Calculated properties

formula  symmetry  method  reflectivity at 450 nm [%]  reflectivity at 550 nm [%]  reflectivity at 633 nm [%]  reflectivity at 650 nm [%]
monoclinic InRuCe  #12  r²SCAN  45  48  49  49
BaSr2Ag6  P6/mmm  r²SCAN  58  63  61  61
monoclinic Ga3Cu2La2  #12  r²SCAN  56  56  56  56
Ca2Pt6AlB  R-3m  r²SCAN  52  52  53  53
Y6AsP3S2  C2/m  r²SCAN  30  24  21  20
CuAu  Pm-3m  r²SCAN  54  68  78  81
trigonal GaSrGe  #156  r²SCAN  39  45  40  39
orthorhombic PtPdV2  #65  r²SCAN  61  59  59  57
Pd5GaSb  P4/mmm  r²SCAN  60  67  70  70
trigonal Al2Zn2MgSr  #164  r²SCAN  68  66  64  64
hexagonal InAuSr  #187  r²SCAN  56  55  66  67
rhombohedral CeCm4N5  #166  r²SCAN  28  28  32  32
cubic Al2RuNi  #225  r²SCAN  45  47  50  50
tetragonal CuIr4Y5  #123  r²SCAN  34  51  66  67
tetragonal GaPd6Hf  #123  r²SCAN  62  57  59  58
monoclinic In2Ag4Ba3  #12  r²SCAN  49  55  61  61